Computed values

* hexagonal CsHg₂F₃ in P6̄m2, #187: HSE06 calculated band gap Eg 1.78 eV
* Hg2SbF7 in Cmcm: r²SCAN+D4 volume 17.8 Å3/atom
* tetragonal NaGa₂Ge₂ in I4/mmm, #139: anisotropic Eliashberg theory in PBEsol anisotropic Eliashberg Tc 2.9 K
* tetragonal PtCu₂Zn in P4/mmm, #123: r2SCAN electrical resistivity due to phonon scattering at room temperature in the direction of highest conductivity, calculated with r²SCAN 3.48 uOhm cm, resistivity anisotropy ρ_max/ρ_min (r2SCAN) 2.3, phonon-limited electrical resistivity at 77 K from the Ziman formula 0.78 uOhm cm, phonon-limited temperature coefficient of resistivity α (r2SCAN, 300 K) 0.353 % per K, Drude mean free time of electrons at room temperature from the r2SCAN functional 26.9 fs, intraband plasma energy at the r2SCAN level 6.52 eV
* hexagonal BaHgSn in P6₃/mmc, #194: r2SCAN calculated band gap Eg 0.00 eV
* Bi2InS4I in C2/m: r²SCAN, of the electrons alone Δn 0.524, index of refraction (n) 3.013
* tetragonal strontium trisulfide in P4̄2₁m, #113: a calculation of effective masses (r²SCAN on HSE06+D3's structure, without spin-orbit coupling) effective hole mass mh* along the direction of smallest mass 2.11 mₑ, hole effective mass in the heaviest direction 2.30 mₑ, VB1–VB2 splitting at the VBM 0.00 eV, closest approach in energy of the next band to the lowest conduction band in the vicinity of the CBM 0.21 eV, minimum VB1–VB2 splitting over states near the VBM 0.00 eV
* BaCaTe2S6 in R3, wavelength: 2090: at 2090 nm, r²SCAN carried to HSE06's gap by Miller's rule max. d_eff (phase-matched, λ = 2090 nm) 62.39 pm/V, phase-matched second-harmonic figure of merit d_eff²/n³ at a fundamental wavelength of 2090 nm 234.73 pm²/V², d_powder(2090 nm) 79.80 pm/V, max. d_SHG (all polarizations parallel, λ = 2090 nm) 103.32 pm/V
* HfGeTe in P4/nmm: r2SCAN theoretical density 8.90 g/cm³, decomposition energy ΔEd (compound minus competing phases) -26 meV/atom, cohesion energy 4.96 eV/atom, DOS at EF 0.21 per eV per atom [observed: density = 9.88 g/cm³ (tetragonal, X-ray density)]
* SrIr2As2 in I4/mmm: r2SCAN theoretical density 10.23 g/cm³, decomposition energy ΔEd (compound minus competing phases) 29 meV/atom, cohesion energy 5.05 eV/atom, DOS at EF 0.41 per eV per atom
* triclinic RbB₂F₇ in P1, #1: r²SCAN+rVV10 frequency of the lowest-lying optic mode at the zone centre 35 cm⁻¹, highest Γ-point phonon frequency including LO–TO splitting 1303 cm⁻¹
* hexagonal Hf₃Ta₂Ga₃H in P6₃/mcm, #193: r2SCAN heat of formation -0.51 eV/atom
* trigonal LiCdGaF₆ in P3̄1c, #163: r2SCAN heat of formation -2.85 eV/atom
* CaCl2 in I4/m: r²SCAN, harmonic minimum optical phonon frequency at q = 0 (r2SCAN, imaginary given as negative) 36 cm⁻¹, r2SCAN maximum zone-center phonon frequency without the nonanalytic correction 292 cm⁻¹, lowest cell-doubling phonon frequency (r2SCAN, negative if imaginary) 16 cm⁻¹, max. imag. phonon freq. (r2SCAN, listed as negative, 0 if none) 0 cm⁻¹, highest phonon frequency calculated with r2SCAN 310 cm⁻¹, mean phonon wavenumber at the r²SCAN level 160 cm⁻¹
* orthorhombic MoMn₂B in Cmcm, #63: a learned potential, quasi-harmonic to first order, on a structure that the potential relaxed and DFT didn't average linear thermal expansion coefficient at room temperature (machine-learning potential) 8.9 10⁻⁶/K, MLIP-predicted mode-averaged Gruneisen parameter at room temperature 2.02, αV KT (300 K, ML potential) 6.44 MPa/K, αa(300 K) from a machine-learned interatomic potential 21.7 10⁻⁶/K, αb (300 K, MLIP) 1.4 10⁻⁶/K, MLIP-predicted c-axis CTE at room temperature 3.7 10⁻⁶/K
* tetragonal ZrAgGe in P4/nmm, #129: r2SCAN theoretical density 8.16 g/cm³, cohesion energy 4.64 eV/atom, DOS at EF 0.341 per eV per atom
* MgBeGa2Te5 in P1: r2SCAN total magnetic moment per atom 0.00 μ_B/atom
* Sr(SCN)2 in C2/c: r2SCAN static dielectric constant ε0 6.4
* orthorhombic BaMgH₄ in Cmcm, #63: the Bethe-Salpeter equation (on r²SCAN's bands) BSE binding energy of the lowest singlet exciton 0.405 eV
* cubic Sr₃LaPd₄ in Im3̄m, #229, no spin: r2SCAN heat of formation -0.61 eV/atom
* tetragonal LiZr₂TcIn₂ in P4/mmm, #123: PBEsol heat of formation -0.36 eV/atom
* tetragonal NaAlSe₂ in I4̄2d, #122: r2SCAN highest piezoelectric coupling k² for thickness-longitudinal vibration 5.3 %, largest e33 over all crystal orientations 0.45 C/m²
* rhombohedral NaSbP₂S₆ in R3, #146: r²SCANh calculated band gap Eg 2.34 eV
* monoclinic Ti₃O₂S₄ in C2/m, #12: r2SCAN ε_inf 10.08, frequency of the lowest-lying optical mode 17 cm⁻¹, highest Γ-point phonon frequency including LO–TO splitting 872 cm⁻¹, max. principal BEC of Ti 10.43 e, highest principal index of refraction 3.67
* monoclinic Li₂NbOF₅ in Cm, #8: G₀W₀@r²SCAN minimum direct G0W0 band gap (r2SCAN starting point) 8.02 eV, direct QP gap minus fundamental QP gap (G_0W_0 from r2SCAN) 0.00 eV
* tetragonal KNa₄Au in P4/mmm, #123: r2SCAN heat of formation -0.07 eV/atom
* cubic V₄HO₃ in Pm3̄m, #221: r2SCAN heat of formation -1.64 eV/atom
* 2H-LiNbSe2 in P63/mmc: HSE06 volume 17.9 Å3/atom
* tetragonal YbCu₂Ge₂ in I4/mmm, #139: phonons alone in PBEsol, at 300 K electron MFP at room temperature 12.8 nm
* CsSbS2 in C2/c: r²SCAN with spin-orbit coupling VB-edge spin splitting Δv from r2SCAN 0.000 meV, r2SCAN Rashba coefficient αR at the valence band maximum 0.00 eV Å, r2SCAN spin splitting at the conduction band minimum 0.000 meV, αR (CBM, r2SCAN) 0.00 eV Å, valence-band-edge valley splitting calculated with r²SCAN 0.000 meV
* monoclinic CsAlS₂ in C2/c, #15: r2SCAN ε_inf 3.36
* NaNbN2 in P2/c: r2SCAN volume 12.1 Å3/atom